Simulation summary

PBEsol predicts that layered hexagonal (held flat) GaN with Zn on 33.3% of the cation sites and Nb on 16.7% of the cation sites (stress-free, one quasi-random Ga24Zn16Nb8N48 cell) (remark: not checked against measurements) has an a-axis lattice constant of 3.375 angstrom and a unit-cell edge c of 4.703 angstrom.
r2SCAN+rVV10 predicts that the GaN(10$\bar{1}$0)-supported Pd_4 cluster (bare support) (unreacted with the surface) (remark: this method missed its lab check) has an energy of the heaped or upright form less the flat-lying form of 0.21 eV.
ωB97M-V/SMD//B3LYP-D4 predicts that the first transition state in the aqueous cleavage of the Si-O bond of Si(OH)3-OH by H2SO4 (3 further explicit waters, etchant at 1 mol/L, its parts already together, associative path; at this point: Si-O forms and 2 H transfers) has a bond order (Wiberg) of the Si–O linkage to the departing fragment of 0.74, a net atomic charge of the silicon centre from intrinsic atomic orbitals of 1.91 e, an IAO charge on the leaving O of -0.90 e and a WBI of the forming Si–O bond of 0.25.
RPBE on r2SCAN geometries gives V_Ta in a-TaC (mean over sites) (remark: not checked against measurements; a learned potential made the glass; sites were chosen for an easy hop of the host's atom) a jump barrier of a neighbouring Ta atom into the vacant site of 1.38 eV.